DFT results

Calculations on trigonal MgGeTeO6 (space group P312) with r2SCAN+rVV10 yield a magnetization M of 0.00 μ_B/atom.
With r²SCAN, we obtain for rhombohedral Na5Sn2 (space group R-3m) a magnetization M of 0.00 μ_B/atom.
With r2SCAN+rVV10, we obtain for orthorhombic Cs2VSe3 (space group Cmcm) (remark: the magnetic order is undecided) a magnetization M of 0.17 μ_B/atom.
Calculations on monoclinic Bi24Ga7AlO48 (space group Cm) with r2SCANh yield a magnetization M of 0.00 μ_B/atom.
With r2SCAN+rVV10, we obtain for Ag8MnSb7S8 (space group P1) (remark: the magnetic order is undecided) a magnetization M of 0.17 μ_B/atom.
Calculations on tetragonal Co8Ni23Sn (space group P4/mmm) with r²SCAN (remark: the magnetic order is undecided) yield a magnetization M of 0.98 μ_B/atom.
Calculations on cubic Cd31MoSe32 (space group Pm-3m) with r²SCAN (remark: the magnetic order is undecided) yield a magnetization M of 0.05 μ_B/atom.
Calculations on Na2FeF5 (space group C2/c) with HSE06 yield a magnetization M of 0.00 μ_B/atom.
Calculations on trigonal Sc3SbSe2 (space group P-3m1) with r2SCAN+rVV10 yield a magnetization M of 0.00 μ_B/atom.
Calculations on orthorhombic Sr3Sn2O7 (space group Cmcm) with r2SCAN+rVV10 yield a magnetization M of 0.00 μ_B/atom.
With r²SCAN, we obtain for rhombohedral Y2Zr2N3 (space group R-3m) (remark: the magnetic order is undecided) a magnetization M of 0.14 μ_B/atom.
Calculations on hexagonal Zn4InGaO7 (space group P6_3/mmc) with r²SCAN yield a magnetization M of 0.00 μ_B/atom.